DFT results

Calculations on triclinic AgGaSi₃H₂Cl₃ (P1̄, No. 2) (carriers: holes) with DFT-HSE06 (remark: or more) yield a largest principal hole effective mass (HSE06) of 50 m_0.